DFT results

Co2P3O10 [C2/c, No. 15] / r²SCAN+U / elastic modulus c11 79.2 GPa / elastic modulus c12 31.3 GPa / elastic modulus c13 51.6 GPa / elastic modulus c22 88.6 GPa / elastic modulus c23 35.0 GPa / elastic modulus c33 87.9 GPa
Ag3AuZn [C2/m, No. 12] / r2SCAN meta-GGA / DOS at the Fermi level 0.25 per eV per atom
Ti11O18 [P1, No. 1] / r²SCAN+U / mean atoms-in-molecules (AIM) basin volume for Ti 7.9 Å³ / mean atoms-in-molecules (AIM) basin volume for O 12.8 Å³
C38H32Cl4Si2 [P-1, No. 2] / r²SCAN+rVV10 / distance to the convex hull 235 meV/atom / atomization energy per atom 5.04 eV atom⁻¹ / crystallographic density D_x 1.38 g/cm³